First-principles data

compound & symmetry & case & method & remark & result \\
\hline
Zr2Zn3Al3 & Pmmm & Ti substituting for Zr, 1 in 8 & DFT-HSE06 & - & electronic density of states near the Fermi level (within about 0.4 eV) 0.247 states/eV per atom \\
monoclinic Ti₅Co₆Ni & C2/m & neutral Ti-on-Co antisite defect (next to 5 Co, 1 Ni and 7 Ti), calculated in a cell of 24 atoms & DFT-r2SCAN & - & electronic density of states near the Fermi level (within about 0.4 eV) 0.659 states/eV per atom; spin polarization near EF 27.72 %; total magnetization of the cell 7.769 Bohr magnetons; maximum local spin moment 1.190 Bohr magnetons \\
hexagonal DyAl₃C₃ & P6₃/mmc & neutral C vacancy (5-fold site), calculated in a cell of 42 atoms & DFT-PBEsol & - & electronic density of states near the Fermi level (within about 0.4 eV) 0.687 states/eV per atom; spin polarization near EF -88.67 %; total magnetization of the cell 28.79 Bohr magnetons; maximum local spin moment 4.751 Bohr magnetons \\
hexagonal HfTaB₄ & P6/mmm & Hf-site Zr, 1-in-4 replacement & DFT-PBEsol & doubtful & electronic density of states near the Fermi level (within about 0.4 eV) 0.231 states/eV per atom \\
cubic iron monoaluminide (FeAl) & Pm3̄m & Al-site Cu, 1-in-16 replacement & DFT-PBEsol & - & electronic density of states near the Fermi level (within about 0.4 eV) 1.155 states/eV per atom; spin polarization near EF -47.31 %; maximum local spin moment 1.156 Bohr magnetons \\
trigonal Ga₃PSb₂ & P3m1 & - & DFT-r2SCAN & - & electronic density of states near the Fermi level (within about 0.4 eV) 0.044 states/eV per atom \\
orthorhombic Ge₅Si₉C₂ & Pmm2 & - & GFN1-xTB (tight binding) & - & electronic density of states near the Fermi level (within about 0.4 eV) 0.088 states/eV per atom \\
tetragonal CaZn₆Ge₂ & P4/mmm & - & DFT-r2SCAN & - & electronic density of states near the Fermi level (within about 0.4 eV) 0.234 states/eV per atom \\